Simulation summary

| formula | system | method | remark | O K-edge XAS centroid (528–548 eV, 1 eV broadening, calibrated to the measured ZnO peak), averaged over the 7 sites bonded to 2 In and 1 Zn [eV] | center of gravity of the O K-edge absorption from 528 to 548 eV (mean of the 13 sites coordinated to 3 In, 1 eV broadening, energy scale calibrated to the measured ZnO peak) [eV] | O K-edge onset shift relative to the same atom without the defect, averaged over 28 sites [eV] | edge-onset shift ΔE in the O K-edge absorption spectrum versus the same atom in the defect-free host, lowest of 28 sites [eV] | highest value over 28 sites of the oxygen K-edge X-ray absorption onset shift, referenced to the same atom without the defect [eV] | variability (1 SD) of the O K-edge absorption threshold shift across 28 sites [eV] |
|---|---|---|---|---|---|---|---|---|---|
| amorphous 10:1:1 indium-gallium-zinc oxide | hydroxyl's O at interstitial H (charge +1) | r2SCAN with half a core hole | such values missed their lab check; a learned potential made the glass; some sites aren't minima in HSE06; some sites include a lasting rearrangement of the glass | 539.91 | 539.92 | 2.18 | 1.17 | 2.69 | 0.40 |